[r2SCAN meta-GGA] Pt3Sn2 (Cmcm): bare conduction-electron plasma energy Ep = 5.31 eV, minimum unscreened ħω_p over polarizations = 4.49 eV, energy of the lowest plasmon mode = 13.98 eV, localized surface plasmon resonance quality factor −ε1/ε2 at 633 nm = 0.07, total solar absorptance of an opaque surface = 40 %, visible transmittance T_vis at a film thickness of 10 nm = 26 %